DFT results

## Ge5C3 in Cm, -1.5% biaxial strain in the (001) plane
DFT-PBEsol results
remark: doubtful
strain energy per atom: 4.209 meV per atom

## brookite TiO2 in Pbca, orthorhombic, -0.5% [010] uniaxial strain
SevenNet-l3i5 (machine-learned potential) results
strain energy per atom: 0.141 meV per atom
uniaxial normal stress (compression negative): -0.832 GPa

## Ga2AlAs3 in Imm2, orthorhombic, under biaxial strain of -1% in the (001) plane
DFT (LDA) results
strain energy per atom: 1.694 meV per atom
average of the two in-plane principal stresses (tension taken as positive): -1.237 GPa

## Na2CaOF2 in P4/mmm, tetragonal, +0.5% [001] uniaxial strain
PET-MAD-S 1.6+D3(BJ) (machine-learned potential) results
strain energy per atom: 0.203 meV per atom
uniaxial normal stress (compression negative): 0.813 GPa

## nitratine (NaNO3), under biaxial strain of +0.75% in the (0001) plane
DFT-PBE results
strain energy per atom: 0.090 meV per atom
average of the two in-plane principal stresses (tension taken as positive): 0.430 GPa

## ordered ZnS0.75Te0.25 in Cm, monoclinic, under biaxial strain of -2% in the (001) plane
DFT-r2SCAN results
strain energy per atom: 6.691 meV per atom
average of the two in-plane principal stresses (tension taken as positive): -2.435 GPa

## In5AlAs6 in Cm, monoclinic, ε = +3% along [100], all other strain components zero
DFT-r2SCAN results
strain energy per atom: 8.234 meV per atom
uniaxial normal stress (compression negative): 3.127 GPa

## kesterite-type Cu2ZnSnS4, +0.5% [001] uniaxial strain
PET-OMat-S (machine-learned potential) results
strain energy per atom: 0.073 meV per atom
uniaxial normal stress (compression negative): 0.236 GPa

## KAlTe2 in I4/mcm, tetragonal, +2% biaxial (001) strain at constant perpendicular cell length
DFT-PBEsol results
strain energy per atom: 3.384 meV per atom
average of the two in-plane principal stresses (tension taken as positive): 0.842 GPa

## HfSe2, sheet, +2.4% in-plane uniaxial strain perpendicular to the shortest lattice vector
DFT-PBEsol results
strain energy per atom: 4.699 meV per atom
σ_2D (uniaxial, tensile positive): 1.617 N/m

## HfTi5N6 in P-1, triclinic, under biaxial strain of -2.4% in the (100) plane
MACE-MPA-0 (machine-learned potential) results
strain energy per atom: 22.84 meV per atom
average of the two in-plane principal stresses (tension taken as positive): -16.28 GPa

## MoFeCo2P2 in P-62m, +3% uniaxial strain along [0001], other dimensions held
SevenNet-0 (machine-learned potential) results
strain energy per atom: 6.760 meV per atom
uniaxial normal stress (compression negative): 6.137 GPa

## zinc-blende ZnS in F-43m, -2.4% uniaxial strain along [110], other dimensions held
SevenNet-l3i5 (machine-learned potential) results
strain energy per atom: 4.426 meV per atom
uniaxial normal stress (compression negative): -2.964 GPa

## ordered HgS0.625Se0.375 in P3m1, trigonal, +1.6% [0001] uniaxial strain
Stillinger-Weber (force field) results
strain energy per atom: 1.449 meV per atom
uniaxial normal stress (compression negative): 1.119 GPa

## ordered Sc0.5In0.5N in R-3m, rhombohedral, under biaxial strain of +3% in the (10-10) plane
DFT-PBEsol results
remark: doubtful
strain energy per atom: 23.87 meV per atom

## LaBiAl2O6 in R32, rhombohedral, under biaxial strain of +2% in the (0001) plane
DFT-r2SCAN results
strain energy per atom: 11.95 meV per atom
average of the two in-plane principal stresses (tension taken as positive): 8.567 GPa

## PtS2, sheet, both in-plane lattice constants changed by +4%
PET-OMAD-S (machine-learned potential) results
strain energy per atom: 31.96 meV per atom
mean normal membrane stress (tension positive): 3.379 N/m

## Nb2WTiO8 in Pm, monoclinic, under biaxial strain of +1.6% in the (001) plane
MACE-MPA-0 (machine-learned potential) results
strain energy per atom: 2.843 meV per atom
average of the two in-plane principal stresses (tension taken as positive): 2.329 GPa

## ordered Hf0.5Zr0.5O2 in Pc, monoclinic, under biaxial strain of -2.4% in the (001) plane
PET-OMAD-S (machine-learned potential) results
strain energy per atom: 14.85 meV per atom
average of the two in-plane principal stresses (tension taken as positive): -8.883 GPa

## Cu3Ni in I4/mmm, tetragonal, +2% [100] uniaxial strain
PET-MAD-S 1.6 (machine-learned potential) results
strain energy per atom: 1.572 meV per atom
uniaxial normal stress (compression negative): 2.347 GPa

## Ti7NiSi8 in Cm, monoclinic, under biaxial strain of +1.6% in the (100) plane
MACE-MPA-0 (machine-learned potential) results
strain energy per atom: 5.165 meV per atom
average of the two in-plane principal stresses (tension taken as positive): 3.518 GPa

## Na2MgSn in P63/mmc, +1% uniaxial strain along [0001]
MACE-MPA-0+D3(BJ) (machine-learned potential) results
strain energy per atom: 0.351 meV per atom
uniaxial normal stress (compression negative): 0.425 GPa

## HfV2TiSi8 in Cm, monoclinic, +1% biaxial (001) strain at constant perpendicular cell length
MACE-MPA-0 (machine-learned potential) results
strain energy per atom: 2.467 meV per atom
average of the two in-plane principal stresses (tension taken as positive): 2.714 GPa

## ordered Hf0.25Zr0.75O2 in Pmm2, orthorhombic, under biaxial strain of +2% in the (010) plane
DFT-PBE results
strain energy per atom: 6.196 meV per atom
average of the two in-plane principal stresses (tension taken as positive): 4.021 GPa